With r2SCAN+SOC, we obtain for mobile holes (h⁺) in strontium polonide (SrPo) (Fm-3m) a maximum PF/τ at 300 K of 4.4 ×10¹⁰ W/(m K² s), a maximum PF/τ at 600 K of 12 ×10¹⁰ W/(m K² s) and a maximum PF/τ at 900 K of 21 ×10¹⁰ W/(m K² s).
With r2SCAN+rVV10, we obtain for gamma-magnesium silver antimonide (at 300 K) an upper cut-off frequency enclosing 50% of the integrated spectral thermal conductivity κ(ω) for 100 nm grains of 48 cm^-1 and an upper cut-off frequency enclosing 90% of the integrated spectral thermal conductivity κ(ω) for 100 nm grains of 105 cm^-1.